First-principles data

Calculations on Mn$_5$Ti$_4$W (P4/mmm, no. 123) with DFT (r2SCAN) (remark: doubtful) yield a magnetic moment of 0.21 Bohr magnetons per atom. Calculations on dicobalt germanide (Pnma, no. 62) with DFT (PBEsol) yield a magnetic moment of 0.25 Bohr magnetons per atom. Calculations on B$_2$Ir$_2$Tb (Fddd, no. 70) with PBEsol+SOC yield a magnetic moment of 1.15 Bohr magnetons per atom. With DFT (r2SCAN), we obtain for CoFePt$_6$ (Fm-3m, no. 225) a magnetic moment of 0.93 Bohr magnetons per atom. Calculations on the (10-10) surface of MnNi5 (P-62m) (7.4 Å film) with DFT (PBEsol) yield a magnetic moment of 1.10 Bohr magnetons per atom. Calculations on Ni$_5$Pd$_2$Pt$_2$ (C2/m, no. 12) with DFT (LDA) yield a magnetic moment of 0.52 Bohr magnetons per atom. With DFT (PBEsol), we obtain for In$_3$Pd$_2$PtU$_3$ (P-6, no. 174) a magnetic moment of 0.75 Bohr magnetons per atom. With PBEsol+SOC, we obtain for the MnNi$_3$ (0001) surface (P6$_3$/mmc, no. 194) (4.0 Å thick film) a magnetic moment of 1.40 Bohr magnetons per atom. Calculations on the Pd$_5$V$_2$ (001) surface (C2/c, no. 15) (7.0 Å thick film) with TASK yield a magnetic moment of 0.69 Bohr magnetons per atom. Calculations on AlFe$_{12}$Ir$_2$Sn (P2/m, no. 10) with DFT (PBEsol) yield a magnetic moment of 1.82 Bohr magnetons per atom. Calculations on Co$_3$Pt$_4$W$_2$ (C2/m, no. 12) with DFT (r2SCAN) yield a magnetic moment of 0.42 Bohr magnetons per atom. Calculations on the GeMn$_2$Ta (110) surface (Fm-3m, no. 225) (4.2 Å thick film) with DFT (r2SCAN) yield a magnetic moment of 1.30 Bohr magnetons per atom. Calculations on the Ga$_2$Mn$_2$Si (10-10) surface (P-3m1, no. 164) (10.4 Å thick film) with DFT (PBEsol) yield a magnetic moment of 0.81 Bohr magnetons per atom. With DFT (PBEsol), we obtain for the CrMn$_2$Si (110) surface (Fm-3m, no. 225) (5.9 Å thick film) (remark: doubtful) a magnetic moment of 0.36 Bohr magnetons per atom. With HISS, we obtain for the Ga$_4$Mn$_3$ (0001) surface (R-3m, no. 166) (6.5 Å thick film) a magnetic moment of 1.64 Bohr magnetons per atom. With DFT (PBEsol), we obtain for the (100) surface of dysprosium iron silicide (DyFe4Si2) (P4_2/mnm) (10.4 Å film) a magnetic moment of 1.32 Bohr magnetons per atom. With r2SCAN+rVV10, we obtain for the FeLaSi$_3$ (100) surface (I4mm, no. 107) (4.1 Å thick film) a magnetic moment of 0.56 Bohr magnetons per atom. Calculations on CNaNpO$_5$ (Pmn2$_1$, no. 31) with DFT (PBEsol) yield a magnetic moment of 0.25 Bohr magnetons per atom. With rVV10+SOC, we obtain for a sheet of MnCoSe2 (P-4m2) (1 layer) (remark: doubtful) a magnetic moment of 0.32 Bohr magnetons per atom. Calculations on Co$_2$ScZn (Cmcm, no. 63) with optB88-vdW yield a magnetic moment of 0.00 Bohr magnetons per atom. With mBEEF, we obtain for Mg4Sc4CoNi (Cmmm) a magnetic moment of 0.15 Bohr magnetons per atom. Calculations on the Co$_2$Fe$_3$Pt (10-10) surface (P-3m1, no. 164) (14.0 Å thick film) with hybrid DFT (HSE06) (remark: doubtful: the cells may differ in a second way, such as a distortion that only some of them made, so their differences needn't come from the stated change) yield a magnetic moment of 2.33 Bohr magnetons per atom. Calculations on NpFe2Si2 (I4/mmm) with DFT (PBEsol) yield a magnetic moment of 0.54 Bohr magnetons per atom. With HSE12, we obtain for the Co$_2$Mo$_2$W (110) surface (I4mm, no. 107) (8.8 Å thick film) a magnetic moment of 0.53 Bohr magnetons per atom.